DFT (PBEsol) run on strontium manganese oxide Sr2MnO3 in C2/c, (001) in-plane biaxial strain of +2%, no out-of-plane cell relaxation (remark: not the ground state; doubtful) finished: harmonic average of the effective mass of holes over crystal directions = 3.320 m_0
r2SCAN meta-GGA run on Sn2Ir2SeS in Pc, (010) biaxial strain, ε = -1.2% (remark: doubtful) finished: harmonic average of the effective mass of holes over crystal directions = 0.367 m_0
MGGAC run on CsLiTeBr4Cl2 in C2 (remark: doubtful) finished: harmonic average of the effective mass of holes over crystal directions = 4.893 m_0
WC run on lead molybdenum oxide Pb3MoO6 in C2/m, (001) in-plane biaxial strain of -3%, no out-of-plane cell relaxation finished: harmonic average of the effective mass of holes over crystal directions = 0.550 m_0